Simulation summary

r2SCAN meta-GGA predicts that Ca4VNbO8 [Cmmm] has a calculated gap between occupied and unoccupied bands at the sampled k-points (may overestimate the band gap, reported as 0 below 0.1 eV) of 0.48 eV.

DFT (PBE) predicts that DyNi4P2 [P42/mnm] (remark: 4f levels left out) has a calculated gap between occupied and unoccupied bands at the sampled k-points (may overestimate the band gap, reported as 0 below 0.1 eV) of 0.00 eV.

PBE+U predicts that Cs2RbMnF6 [I4/mmm] has a calculated gap between occupied and unoccupied bands at the sampled k-points (may overestimate the band gap, reported as 0 below 0.1 eV) of 1.72 eV.

r2SCAN meta-GGA gives Na2MnGe3O9 [P63/m] a calculated gap between occupied and unoccupied bands at the sampled k-points (may overestimate the band gap, reported as 0 below 0.1 eV) of 2.73 eV.

r2SCAN meta-GGA predicts that Ni2Ga6B4O17 [Cm] has a calculated gap between occupied and unoccupied bands at the sampled k-points (may overestimate the band gap, reported as 0 below 0.1 eV) of 2.02 eV.

PBE+U predicts that Li2Fe3SbO8 [Cc] has a calculated gap between occupied and unoccupied bands at the sampled k-points (may overestimate the band gap, reported as 0 below 0.1 eV) of 2.18 eV.

DFT (PBE) predicts that SrFe2AuGe [P4/nmm] has a calculated gap between occupied and unoccupied bands at the sampled k-points (may overestimate the band gap, reported as 0 below 0.1 eV) of 0.00 eV.

r2SCAN meta-GGA predicts that cobalt orthosilicate (Co2SiO4) [P21/c] has a calculated gap between occupied and unoccupied bands at the sampled k-points (may overestimate the band gap, reported as 0 below 0.1 eV) of 1.50 eV.